crystal  symmetry  case  theory  remark  E_rel (reference: Pmm2 ordering, 62% unlike pairs) [meV/atom]
ordered Hf0.25Zr0.5Ti0.25N  No. 25  ordered, space group Pmm2, 46% unlike pairs  r2SCAN  doubtful: it includes the strain energy of another functional's geometry  -11.82